Calculated properties

MS-PBEl run on tetragonal Ca1 Mn2 N1 Si2 (space group I4/mmm) (remark: not the ground state) finished: net moment = 0.73 μB/atom
optB88-vdW run on NaAg3ZrSe4 (space group P-43m) finished: calculated smallest direct gap = 1.515 eV
rVV10 run on Hf3S3Se2Te (space group P3m1), +2.25% biaxial strain in the (0001) plane (remark: without LO-TO splitting) finished: top optical phonon = 290 cm-1
PBEsol+DMFT run on L12 Ni₃Fe (space group Pm3̄m), (001) in-plane biaxial strain of +2.4%, no out-of-plane cell relaxation finished: largest lasting moment of a d shell in the paramagnet = 2.630 μB, largest instantaneous moment of a d shell = 2.819 μB
PET-OMAD-S (machine-learned potential) run on orthorhombic Hf2 Mo3 Ta1 (space group Cmm2) finished: lowest optical phonon at the zone centre (negative if imaginary) = 28.43 cm⁻¹
PBEsol run on monoclinic Li1 Ni1 O2 (space group P2₁/c) finished: volume = 8.3 Å³/atom
rVV10 run on rhombohedral Bi2 Pb3 Te6 (space group R3̄m) finished: bulk modulus = 37 GPa
r2SCAN+D3(BJ) run on CdThF6 (space group Fm-3m) finished: energy of formation = -3.58 eV/atom
SevenNet-l3i5 (machine-learned potential) run on Ag2CdPbTe4 (space group I-42m) (remark: without LO-TO splitting) finished: top optical phonon = 138 cm-1
HSE06 run on trigonal Cd3 Mg1 Te4 (space group P3m1) finished: lowest optical phonon at the zone centre (negative if imaginary) = 25.29 cm⁻¹
PBEsol run on orthorhombic Hf1 In3 Nb2 Ti6 (space group Cmmm) finished: density of states within about 0.4 eV of the Fermi level = 1.182 states/eV per atom
HSE12s run on tetragonal Ag1 Au3 Bi2 (space group I4/mmm) finished: volume = 24.2 Å³/atom
LDA run on trigonal Br6 Cd1 K1 Sb1 (space group P312) finished: mean electron mass = 0.72 m_e
PET-MAD-S 1.6 (machine-learned potential) run on SrGe4Se5 (space group Immm) (remark: without LO-TO splitting) finished: top optical phonon = 229 cm-1
HSE06 run on tetragonal In2 La5 N2 Y1 (space group I4/mmm) finished: lowest optical phonon at the zone centre (negative if imaginary) = 43.59 cm⁻¹
HSEsol+SOC run on monoclinic As1 Bi3 Mg2 (space group C2), at the lattice parameters of Mg₂Sb₃As finished: calculated smallest direct gap = 0.276 eV
PBEsol run on K2NiF4-type Ba₂SnO₄, sheared by +4.5% between the [001] and [100] axes finished: energy relative to the unstrained cell = 4.374 meV/atom, shear stress = 1.923 GPa
HSE03 run on orthorhombic Hf1 Pt2 Ti1 W2 (space group Imm2) finished: bulk modulus = 225 GPa
TPSSh run on VPtGa (space group F-43m) finished: calculated band gap = 0.83 eV
PBEsol run on monoclinic As1 Ba1 Ca1 Li2 Sb1 (space group C2/m) (remark: doubtful: it relaxed to a cell whose proportions differ from the given one's by over 8%) finished: mean electron mass = 0.40 m_e
r2SCAN run on trigonal Al1 As2 Ga3 P2 (space group P3m1), +1.6% axial strain in the [11̄00] direction finished: energy relative to the unstrained cell = 2.295 meV/atom, uniaxial stress, positive in tension = 2.134 GPa
HSE06@PBE run on rhombohedral Ge1 O3 Zn1 (space group R3̄c) finished: calculated smallest direct gap = 3.425 eV
HSE06 run on LaAu2ZnGa (space group F222) finished: volume = 21.3 Å³/atom
M11-L run on Cs2PdH6 (space group Fm-3m) finished: hole mass (harmonic mean over directions) = 2.318 m_e